r2SCAN+D4 gives the (01-13) surface plane of trigonal Li1 Te2 Zr1 in P-3m1 a workfunction of 3.54 eV.
LDA gives the (103) surface plane of tetragonal Ta1 Ti2 in I4/mmm a workfunction of 4.60 eV.
r2SCAN gives the (100) surface plane of tetragonal F1 Si1 Y1 in P4/nmm a workfunction of 3.06 eV.
r2SCAN gives the (111) surface plane of cubic In1 Sb1 Zr6 in Pm-3 a workfunction of 3.55 eV.
r2SCAN gives the (01-18) surface plane of rhombohedral Bi1 Sn4 in R-3m a workfunction of 4.21 eV.
r2SCAN gives the (10-10) surface plane of trigonal Cu1 Rh1 Te2 in P-3m1 a workfunction of 4.99 eV.
r2SCAN predicts that the (10-1) surface plane of monoclinic Ba3 O2 Rb1 in P2_1/m has a workfunction of 2.31 eV.
r2SCAN predicts that the (01-12) surface plane of rhombohedral H3 Rh2 in R-3c has a workfunction of 5.49 eV.
PBEsol gives the (10-13) surface plane of hexagonal B4 Dy1 Nb1 in P6/mmm a workfunction of 3.28 eV.
r2SCAN gives the (0001) surface plane of trigonal Ga2 Lu1 Pt2 in P-3m1 a workfunction of 4.84 eV.
PBEsol gives the (100) surface plane of monoclinic Co1 Ni5 S4 in C2 (no spin) a workfunction of 4.73 eV.
r2SCAN gives the (511) surface plane of orthorhombic Cu1 Fe2 Ni3 in Cmmm a workfunction of 4.64 eV.